{"compound": "Zr(NEtMe)4 adsorbed on GaN(0001), with OH on three in four of the top Ga atoms and H2O on the rest", "system": "coverage 0.95 per nm², reacted: ZrC12H34N4 (with H2 from the surface, on O)", "method": "RPBE-D3//r2SCAN+rVV10", "remark": "not checked against measurements; the slab has an unscreened polarization field; the surface is metastable, as it has a lower form; other products may be lower", "reactive adsorption energy relative to the gas-phase molecule (negative = exothermic) [eV]": -1.91}
{"compound": "cubic SiC", "space_group": "F-43m", "system": "constant hydrostatic P = 8 GPa, tension ∥ [100], other σij relaxed, σ and ε referenced to the state under P alone", "method": "r2SCAN meta-GGA", "true stress σ at a tensile strain of 1% [GPa]": 3.65, "true stress σ at a tensile strain of 2.5% [GPa]": 9.34, "true stress σ at a tensile strain of 5% [GPa]": 19.3, "true stress σ at a tensile strain of 7.5% [GPa]": 29.6, "true stress σ at a tensile strain of 10% [GPa]": 40.1, "true stress σ at a tensile strain of 12.5% [GPa]": 50.5}
{"compound": "dissociative electron attachment to gas-phase MoCl5(THF) yielding MoCl5⁻ and tetrahydrofuran", "system": "thf: tetrahydrofuran", "method": "r2SCAN-D4//ωB97X-D3(BJ)", "remark": "not checked against measurements", "thermodynamic energy threshold E_thr at 0 K [eV]": -3.01}
{"compound": "HCOOH* → HCOO* + H* step on Mo(110) with a PhCH3 precoverage of 1.1 nm⁻²", "system": "lateral cell area: 1.75 nm²", "method": "harmonic transition-state theory on optB88-vdW//rev-vdW-DF2", "remark": "the same calculation in rev-vdW-DF2 missed its lab check on clean surfaces' barriers; any barrier to entering the layer is left out", "log10 of the reactive uptake coefficient at 300 °C, excluding site blocking by the layer": 0.0}
{"compound": "the aqueous equilibrium [Ru(SO4)(H2O)5] + SO4²⁻ ⇌ [Ru(SO4)2(H2O)4]²⁻ + H2O", "system": "ligand, in any protonation state: sulfate", "method": "ωB97M-V/SMD//B3LYP-D4 with no outer waters", "remark": "this method missed its lab check; the method's mean absolute error on like measurements is 9.3 log units; a structure keeps a stray imaginary mode", "common logarithm of the equilibrium binding constant at 25 °C": 8.0, "standard molar Gibbs energy of reaction at 25 °C [kJ/mol]": -45.6}
{"compound": "amorphous indium gallium oxide with an atomic In:Ga ratio of 3:1", "system": "O atom (bonded to 3 In; 3.57 Å from the defect) at interstitial H (charge -1; as H on metal; nearest metals In at 1.8 Å, In at 2.3 Å, Ga at 2.4 Å, Ga at 2.6 Å and Ga at 2.9 Å)", "method": "HSE06 on r2SCAN geometries", "remark": "such values missed their lab check; a learned potential made the glass; it may ionize in a larger cell; usually not the lowest form at this charge", "¹⁷O C_Q [MHz]": 5.37}
{"compound": "the transition state for diffusion of C into the Si/Ti-terminated TiSi(210) surface", "system": "axes b < c < a, 1.0 C atoms/nm², between its most stable site up to 2.15 Å deep and that 2.15 to 4.3 Å deep", "method": "rev-vdW-DF2", "maximum host-atom displacement Δr_max [Å]": 0.33, "host deformation energy [eV]": 0.88}
{"compound": "amorphous In-Ga-Zn oxide (In:Ga:Zn = 3:1:1)", "system": "In atom (neighbours O at 2.10, 2.11, 2.14 and 2.20 Å; H at 1.83 Å; nearest metal In at 3.18 Å; 1.83 Å from the defect) at an O vacancy holding one H (charge +1; as H on metal; the missing O was bonded to 3 In and 1 Zn; nearest metals In at 2.1 Å, In at 2.2 Å, Zn at 2.2 Å, In at 2.4 Å and Ga at 2.9 Å)", "method": "HSE06 on r2SCAN geometries", "remark": "such values missed their lab check, which had only other elements; a learned potential made the glass; the sign means little, as η is near 1", "QCC C_Q for In-115 [MHz]": 203, "EFG asymmetry parameter η": 0.96}
{"compound": "F at the Σ19 (116)[1-10] symmetric tilt grain boundary in bcc W", "system": "one solute atom per 0.62 nm²", "method": "RPBE", "remark": "the same calculation in r2SCAN missed its lab check", "segregation energy at the most stable site, relative to a substitutional site in bulk W (negative = favorable segregation) [eV]": -3.61}
{"compound": "gaseous AlMeI", "system": "name: iodo(methyl)aluminium", "method": "binary-encounter-Bethe (BEB) theory on G0W0 levels//ωB97X-D3(BJ)", "remark": "not checked against measurements", "electron energy at the ionization cross section maximum [eV]": 54}
{"compound": "the reaction cyclo[C(CH3)(SiI)CHCHCHCH]* → (MeCp)* + SiI* on Si-terminated HfSi(210) (axes b < c < a)", "method": "harmonic transition-state theory on optB88-vdW//rev-vdW-DF2", "remark": "the same calculation in rev-vdW-DF2 missed its lab check on barriers", "200 °C forward rate constant, log10(k/s⁻¹)": 7.3, "300 °C forward rate constant, log10(k/s⁻¹)": 8.3, "400 °C forward rate constant, log10(k/s⁻¹)": 9.0, "log10 of the reverse reaction rate per site in s⁻¹ at unit coverages and 300 °C": 4.8}
{"compound": "amorphous In-Zn oxide (In:Zn = 5:1)", "system": "In atom (neighbours O at 2.16, 2.16, 2.24, 2.25 and 2.34 Å; H at 1.87 Å; nearest metal Zn at 3.15 Å; 1.87 Å from the defect) at an O vacancy holding two H (charge 0; as two H on metals; the missing O was bonded to 3 In; nearest metals In at 1.8 Å, In at 2.2 Å, In at 2.3 Å, In at 3.1 Å and In at 3.3 Å)", "method": "r2SCAN ΔSCF", "remark": "not checked against measurements; a learned potential made the glass; includes a lasting rearrangement of the glass", "In 3d core-level shift (CLS) from the mean In binding energy in the pristine film [eV]": 0.19}
{"compound": "Y adatom on free-standing graphene with a F-passivated six-atom pore (one ring missing), one F on each of the 6 rim atoms", "method": "r2SCAN+rVV10", "remark": "not checked against measurements; a trap on the path costs more to leave; leaving the opening costs more", "barrier to cross the sheet from its landing position [eV]": 0.29}
{"compound": "wurtzite AlN", "space_group": "P63mc", "system": "Be–Hf complex (BeAl–HfAl), minimum-energy configuration at every charge state", "method": "DD-r2SCAN", "remark": "not checked against measurements", "charge-state +1 relaxation volume, Fermi level pinned to the valence band edge [Å^3]": 6.3, "ΔV_rel (q = +1, EF = EC) [Å^3]": 13.4, "strain derivative of the defect formation energy, dE_f/dε, for biaxial tension in the (001) plane, q = +1, EF at the VBM [meV/%]": -39, "lowest slope of formation energy vs. tensile strain among defect orientations, uniaxial stress along [100], charge +1, Fermi level at the valence band maximum [meV/%]": -16, "maximum strain derivative of the defect formation energy over orientations, uniaxial tension along [100], charge state +1, Fermi level at the VBM [meV/%]": -11}
{"compound": "adsorbed Co monomer on compressively strained Ti(0001) (3%, biaxial)", "method": "r2SCAN+rVV10", "remark": "not checked against measurements; probably depends on the cell's size; functionals disagree on its spin; the clean slab's structure differs between functionals", "surface migration energy by the hopping mechanism, easiest direction [eV]": 0.098}
{"compound": "the gas-phase oxidative addition Ru(CH3)Cp(CO) + CH3OH → RuH(CH3O)(CH3)Cp(CO)", "method": "transition-state theory with Eckart tunneling on ωB97M-V//ωB97X-D3(BJ)", "remark": "this method missed its lab check on rates; may be far slower at low pressure", "log10 of the per-collision reaction probability at 100 °C in the high-pressure limit": -11.6, "log10 of the per-collision reaction probability at 200 °C in the high-pressure limit": -10.5, "log10 of the per-collision reaction probability at 300 °C in the high-pressure limit": -9.7, "log10 of the per-collision reaction probability at 400 °C in the high-pressure limit": -9.1}
{"compound": "aqueous Si–O hydrolysis (cluster: Si(OSiH3)3-OSiH3, model for: SiO2, reagent: H2O, assisting species: NH3)", "system": "microsolvated by 3 extra waters, 1 mol/L etchant, associative route", "method": "LC-ωPBE-D3(BJ)/SMD//B3LYP-D4", "remark": "this method missed its lab check", "ΔG‡ at 25 °C (maximum rise in G from the reactants or any prior minimum) [kJ/mol]": 67.8, "common logarithm of the transition-state theory (TST) rate per bond per second in 1 molar etchant at 25 °C": 0.9}
{"compound": "bare Au(100) following hydrogen adsorption, 8.9 × 10¹⁴ cm⁻² H added", "system": "A = 1.34 nm² per surface cell", "method": "r2SCAN+rVV10", "remark": "from a provisional projection", "mean H-Au ICOHP for added hydrogen bonded to 2 Au [eV]": -2.04, "ICOBI bond index of the H–Au bonds, averaged over added H with Au coordination number 2": 0.29}
{"compound": "Si0.5Ge0.5(100) with every Si–Ge dimer saturated by OH (on Si) and H (on Ge), adjacent dimers in a row oppositely oriented", "system": "F atom (bonded to Si of the surface; F-surface Si 1.59 Å) of reacted ClF3 (split into Cl (on Si) and 3 × F (on Si)), at a coverage of 0.82/nm²", "method": "PBEsol ΔSCF on r2SCAN+rVV10 geometries", "remark": "one random arrangement of the alloy; other products may be lower", "F 1s binding energy (referenced to the vacuum level of the adsorbate-free surface, calibrated to one measured line) [eV]": 690.77}
{"compound": "structurally amorphous Ru36Al54O10", "system": "melted and then quenched", "method": "r2SCAN on PBEsol geometries", "remark": "its elements have begun to separate, so it may depend on the cell's size; a learned potential made the glass", "density of states at the Fermi energy N(EF) [states/(eV atom)]": 0.41}
{"compound": "clean Ge(001)-(2×1) apart from the reaction site", "system": "reaction SiCl3* → SiCl2* + Cl* (decomposition of an adsorbed fragment; the group's Cl moves to a surface Ge atom that is bonded to its site, and its Si atom bonds to a surface Ge atom that is bonded to its site) at neighbouring atoms of two dimers in one row (Ge-SiCl3 and Ge-Cl), lateral cell area of 2.56 nm²", "method": "r2SCAN+rVV10", "remark": "a state with two lone dangling bonds may have a lower, spin-polarized form", "d(Cl-Ge) of the new bond, product [Å]": 2.21, "d(Si-Ge) of the new bond, product [Å]": 2.40}
{"compound": "reaction NH3* + F* → NH2* + HF* on the Ir(100) surface", "method": "rev-vdW-DF2", "remark": "this method missed its lab check; a lower minimum lies just before the saddle", "reaction barrier referenced to the separately adsorbed reactants [eV]": 0.81}
{"compound": "baddeleyite (ZrO2)", "system": "Ga–Ta complex (GaZr–TaZr), charge -1, spin 1/2, about C1 symmetry, nucleus: Ga with 6 O at 1.92 to 2.23 Å, part of the defect, 3.71 Å from the atom with the most spin", "method": "HSE06 hybrid DFT", "remark": "the isotropic part lacks core polarization", "Fermi contact term for ⁶⁹Ga [MHz]": 31.5, "Ga-69 dipolar hyperfine constant A_dip (A∥ = A_iso + 2A_dip) [MHz]": 0.63}
{"compound": "Ru(CH2CHCHCH2)(CO)3 adsorbed on CH2CHCHCH2-precovered Ru(0001) with 1.9 CH2CHCHCH2 per nm²", "system": "lateral cell area: 1.59 nm²", "method": "rev-vdW-DF2", "remark": "a ligand is bound by another atom than usual", "net QTAIM charge on the adsorbate [e]": -1.38, "work-function difference between the surface with and without the adsorbate [eV]": 0.20, "highest harmonic vibrational frequency of the adsorbate [cm⁻¹]": 3109}
{"compound": "amorphous In-Ga-Zn oxide (In:Ga:Zn = 5:1:3)", "system": "O atom (bonded to 3 In and 1 Zn; 2.76 Å from the defect) at an O vacancy with one H 2.5 Å away (charge -1; as H on metal; the missing O was bonded to 3 In and 1 Zn; the metals nearest to the vacant site are In at 1.6 Å, In at 1.8 Å, Zn at 2.7 Å, In at 2.7 Å and In at 3.3 Å)", "method": "HSE06 on r2SCAN geometries", "remark": "such values missed their lab check; a learned potential made the glass; metals trap two of the electrons, and in HSE06 such forms are almost never as stable as charge +1", "¹⁷O C_Q [MHz]": 2.74}
{"compound": "CH2-bridged OSG (SiCOH) with CH2 at 25% of the bridging sites (modeled as Si32C16O48H32)", "system": "reaction Si-C + CH3OH → Si-OCH3 + H-C of one molecule with one Si-C bond, minimum from a search over such bonds", "method": "rev-vdW-DF2 on r2SCAN+rVV10 geometries", "remark": "barely checked against measurements; the glass is a bond-switching model; probably about 0.2 eV too low, to judge by coupled cluster on molecules", "transition state energy ETS (referenced to the free gas and pristine glass) [eV]": 1.28}
{"compound": "amorphous 4:1:1 indium-gallium-zinc oxide", "system": "In atom (with a share of the trapped electrons; neighbours O at 2.11, 2.12, 2.17 and 2.17 Å; nearest metal In at 2.94 Å; 1.87 Å from the defect) at an O vacancy (charge 0; the missing O was bonded to 2 In and 1 Ga; nearest metals In at 1.3 Å, In at 1.9 Å, Ga at 2.6 Å, Zn at 3.1 Å and In at 3.9 Å)", "method": "r2SCAN meta-GGA", "remark": "such values missed their lab check, which had only other elements; a learned potential made the glass", "QCC C_Q for In-115 [MHz]": 165, "EFG asymmetry parameter η": 0.63}
{"compound": "diffusion of the interstitial C along the Σ9 (221)[1-10] symmetric tilt grain boundary in CsCl-type RuAl", "method": "RPBE", "remark": "not checked against measurements", "migration energy along [1-10] [eV]": 1.18, "migration energy along [11-4] [eV]": 1.94, "minimum migration barrier over directions, relative to the bulk value [eV]": -0.37, "migration barrier in the easiest direction minus the bulk's, plus the segregation energy [eV]": -1.24}
{"compound": "hydroxylated rutile-phase SnO2(110) with 4.7 on-top OH and 4.7 bridging OH per square nanometre", "system": "surface O atom (bonded to 2 Sn, and to Ga of the adsorbate; 0.7 Å below the adsorbate-free surface's top heavy atom; one of 2 alike) beside the adsorbed product of the step O-H* + O-GaEt2* → (O)2GaEt* + C2H6 (earlier: GaEt3 binds at O-H and loses Et as C2H6), at a coverage of 0.78/nm²", "method": "r2SCAN on r2SCAN+rVV10 geometries", "remark": "the product may have lower forms", "Bader charge on O in the ground state [e]": -1.27, "O Bader charge (core-hole state, incl. hole charge) [e]": -0.79, "initial-state ΔBE(O 1s) range across like atoms (max − min) [eV]": 0.06}
{"compound": "amorphous 2:3:1 indium-gallium-zinc oxide", "system": "O atom (bonded to 2 In and 1 Ga; 3.43 Å from the defect) at interstitial H (charge -1; as a hydroxyl; nearest metals Ga at 2.3 Å, Ga at 2.3 Å, Ga at 2.7 Å, In at 2.8 Å and In at 2.9 Å)", "method": "r2SCAN meta-GGA", "remark": "not checked against measurements; a learned potential made the glass; metals trap two of the electrons, and in HSE06 such forms are almost never as stable as charge +1; without the cell's charged background, about 0.2 eV higher per unit of positive charge; with the core hole its sign may differ", "O 1s XPS binding energy shift (initial-state approximation) referenced to the mean of all O sites in the defect-free film [eV]": 0.04, "change in the atom's initial-state O 1s binding energy on introducing the defect [eV]": -0.04}
{"compound": "corundum (Al2O3)", "system": "substitutional Fe on the Al site (FeAl), 1 × 10^20 defects per cm^3, each with charge +1 and 2 unpaired electrons, no scattering by free carriers, mean over crystal directions", "method": "r2SCAN + T-matrix and Boltzmann transport", "remark": "this method missed its lab check on dopants that give free carriers; the defect's scattering is probably a little low; leaves out scattering by the defect's spin or reorientation; the change in the bonds probably reaches beyond the atoms calculated", "phonon thermal conductivity at 200 K [W/mK]": 64.3, "phonon thermal conductivity at 400 K [W/mK]": 25.1, "phonon thermal conductivity at 600 K [W/mK]": 16.3}
{"compound": "Q³ α-cristobalite SiO2(101) surface (4.9 SiOH nm⁻²)", "system": "band of the antisymmetric Si-O stretch of O bonded to two Si (one mode per cell) at the reacting site before the step O-SiMe3* + HfCl4 → O-HfCl3* + SiMe3Cl (earlier: SiMe3(NMe2) binds at O-H and loses NMe2 as HNMe2), A_cell = 1.6 nm²", "method": "GGA-PBEsol", "remark": "not checked against measurements", "infrared intensity per cell for polarization perpendicular to the surface [km/mol]": 350}